DFT results

Q: What does r2SCAN on HSE06 geometries give for a nearest-neighbor Mg_In–Zn_In pair in cubic indium sesquioxide (charge -1, spin 1/2, on the In site with 6 O at a mean 2.18 Å and the In site with 6 O at a mean 2.19 Å, about C1 symmetry, nucleus: In with 6 O at 2.15 to 2.20 Å, 2.17 Å from the atom with the most spin) (remark: this charge is never the stable one)?
A: The ¹¹⁵In nuclear quadrupole coupling constant is -113 MHz and the net spin within the atom's Voronoi cell is -0.009 electrons.